DFT results

6 In atoms clustered on an α-cristobalite SiO2(101) surface having 4.9 single surface hydroxyls (one OH per Si) per nm², lowest-energy structure found, unreacted with the surface | PBEsol (remark: the same calculation in r2SCAN+rVV10 missed its lab check) | energy released per atom when isolated adatoms aggregate into the cluster (positive if exothermic) 1.19 eV | adatom detachment energy (one atom, final state an isolated adatom) 1.96 eV | per-atom atomization energy of the supported cluster, to free atoms and the bare surface 1.79 eV | energy cost of dividing into two surface-bound clusters with 3 and 3 atoms 3.19 eV
low-density a-InGaZnO4 model with ρ = 4.75 g·cm⁻³, Zn atom (bonded to 4 O at 1.94 to 2.01 Å), quenched, defect-free, sample ID 5 | HSE06 on r2SCAN geometries (remark: such values missed their lab check; a learned potential made the glass) | ⁶⁷Zn NMR quadrupolar coupling parameter C_Q -14.8 MHz
monoclinic hafnium(IV) oxide (P21/c), Co_i defect, net spin moment: 1 μB for charge 0, 0 μB for charge -1 | HISS (remark: a lower electronic state was found; such values missed their lab check) | vertical photoionisation energy for electron release from charge state -1 1.57 eV
initially unpassivated ruthenium (0001) surface with nitrogen adsorbed to an areal density of 5.3 atoms/nm², reaction 1/2 N2(g) → N(surface), 0.76 nm² surface cell | rev-vdW-DF2//r2SCAN+rVV10 (remark: r2SCAN+rVV10 missed its lab check) | integral reaction energy at this coverage, averaged from zero coverage -0.93 eV | average ΔE of reaction over the coverage range from 4.0 per nm² to the present coverage -0.41 eV